{"compound": "gaseous SiH2Et2", "system": "name: diethylsilane", "method": "ωB97X-D3(BJ)", "zero-point energy [eV]": 4.059}
{"compound": "a shorted capacitor of polar (Pca21) ZrO2 (001) between RuAl(110) electrodes", "system": "8 cation planes thick, CsCl-type RuAl strained to fit the film, abrupt single-domain model, polarization counted from cubic fluorite", "method": "r2SCAN+rVV10", "remark": "not checked against measurements", "out-of-plane polarization in the film's middle as a share of the bulk's [%]": 107}
{"compound": "pristine Cu(111) after an uptake of 13.7 H atoms nm⁻²", "system": "recoil ejection of Cu from the surface, kick along the outward normal to the Cu atom, which has 9 Cu-Cu and 3 Cu-H bonds to the surface and lies 0.79 Å below the highest atom, 0.66 nm² cell at 0 K", "method": "DFT (r2SCAN)", "mean length of its Cu-Cu bonds to the surface (before the kick) [Å]": 2.58, "mean length of its Cu-H bonds to the surface (before the kick) [Å]": 1.74, "Bader charge of the kicked Cu (before the kick) [e]": 0.25, "mean Bader charge of the Cu bonded to it (before the kick) [e]": 0.11, "mean Bader charge of the H bonded to it (before the kick) [e]": -0.25}
{"compound": "Si4O5N2 on Si(001)", "system": "Si atom (bonded to 1 H at 1.49 Å, 2 O at 1.62 to 1.64 Å and 1 Si at 2.48 Å; bonded to the added H; 0.1 Å into the Si from the interface) at interstitial H (charge 0; spin moment 1 μB; 0.4 Å into the Si from the interface) in a stack", "method": "hybrid DFT (HSE06)", "remark": "one small model of the interface", "intrinsic-atomic-orbital (IAO) charge of Si (ground state) [e]": 1.19}
{"compound": "amorphous InGaZnO_x (In/Ga/Zn molar ratio 3/1/2)", "system": "O atom (bonded to 4 In; 3.44 Å from the defect) at interstitial H (charge +1; as a hydroxyl; nearest metals Ga at 2.7 Å, In at 2.8 Å, In at 2.8 Å, In at 2.8 Å and Zn at 2.9 Å)", "method": "DFT (r2SCAN)", "remark": "not checked against measurements; a learned potential made the glass; includes a lasting rearrangement of the glass; without the cell's charged background, about 0.2 eV higher per unit of positive charge; with the core hole its sign may differ", "initial-state O 1s binding-energy shift (relative to its element's mean in the defect-free film) [eV]": 0.34, "initial-state O 1s binding-energy shift (relative to the same atom without the defect) [eV]": -0.07}
{"compound": "amorphous In-Ga-Zn oxide (In:Ga:Zn = 2:2:1)", "system": "O atom (neighbours Ga at 1.84 Å (which has 4 O), Zn at 1.94 Å (4 O), Ga at 1.97 Å (5 O)), defect-free, quenched sample 2, 1 eV broadening, energy scale calibrated to ZnO's measured peak", "method": "r2SCAN with a full core hole", "remark": "such values missed their lab check; a learned potential made the glass", "onset of the O K-edge absorption (where the cross-section reaches 0.25 Mb) [eV]": 532.13, "centroid of the O K-edge absorption (over 528 to 548 eV) [eV]": 538.40, "peak energy of the O K-edge absorption (1st of 3 peaks) [eV]": 534.3, "peak energy of the O K-edge absorption (2nd of 3 peaks) [eV]": 536.8, "peak energy of the O K-edge absorption (3rd of 3 peaks) [eV]": 539.3}
{"compound": "AlN (aluminum nitride)", "system": "pair made of the N vacancy and a Zn-for-Al substitution (VN–ZnAl), lowest formation energy configuration for each q", "method": "DD-r2SCAN", "remark": "not checked against measurements", "transition level above valence band (+2/+1) [eV]": 1.78, "pressure coefficient of the transition level's height above the valence band (+2/+1) [meV/GPa]": -28, "pressure coefficient of the transition level's depth below the conduction band (+2/+1) [meV/GPa]": 72}
{"compound": "Ca-doped antipolar orthorhombic Pbca HfO₂ with 3.12% Ca on the cation sites and 1.56% charge-compensating O vacancies on the O sites", "system": "epitaxially strained to the (111) plane of the polar phase at +1% biaxial strain, in its own lowest-energy orientation, single Hf₃₁CaO₆₃ SQS", "method": "DFT (PBEsol)", "remark": "not checked against measurements", "shortest edge of the pseudocubic cell [Å]": 5.030, "middle edge of the pseudocubic cell [Å]": 5.082, "longest edge of the pseudocubic cell [Å]": 5.252}
{"compound": "the gas-phase dissociative ionization e⁻ + Ru(allyl)I(CO)2 → Ru(allyl)(CO)2⁺ + I + 2 e⁻", "method": "ωB97M-V//ωB97X-D3(BJ)", "remark": "not checked against measurements", "thermochemical threshold energy at 0 K [eV]": 9.27}
{"compound": "dissociative (e,2e) ionization of gas-phase Se(OH) to OH⁺ and neutral Se", "method": "PBE0-D3(BJ)//ωB97X-D3(BJ)", "remark": "not checked against measurements", "thermochemical threshold energy at 0 K [eV]": 15.78}
{"compound": "Nb (niobium metal)", "space_group": "Im3̄m, no. 229", "system": "isolated 1.17 nm thick (110) slab, 5 monolayers", "method": "PBEsol on rescaled r2SCAN geometries", "remark": "not checked against measurements", "excess energy over the bulk crystal (0 K) [eV/atom]": 0.438, "excess energy per nominal surface area (0 K) [J/m²]": 2.30}
{"compound": "gaseous ZnHBr", "system": "name: bromohydridozinc", "method": "r2SCAN-D4//ωB97X-D3(BJ)", "remark": "not checked against measurements", "vertical ionization energy [eV]": 10.70, "adiabatic ionization energy [eV]": 10.59, "adiabatic electron affinity [eV]": 0.48, "anion vertical detachment energy [eV]": 1.57}